Computed values

crystal, case, theory, remark, result
Gd in place of Al at the 180° domain wall on (11-20) in wurtzite AlN, "the armchair inversion boundary, charge 0, one defect per 107 Å² of wall, wall moving held flat", LDA on r2SCAN+rVV10 geometries, not checked against measurements, "energy barrier for the domain wall to step through the defect in the easier direction 1.751 eV; E_b (wall step through the defect, harder direction) 1.751 eV; ΔE_barrier for the DW to pass the defect, overall, easier direction 2.061 eV; largest overall uphill energy for the domain wall to get past the defect, harder of the two directions 2.061 eV; total barrier to moving the same area of domain wall with no defect present 1.946 eV"
Ir(CH2CHCH2)(CO)3* fragmentation step giving Ir(CO)3* + CH2CHCH2* on an Ir(211) slab, -, rev-vdW-DF2, this method missed its lab check; it probably has a faster way to split, forward activation barrier from the adsorbed reactant 0.21 eV; TS energy vs. gas-phase reactant -3.77 eV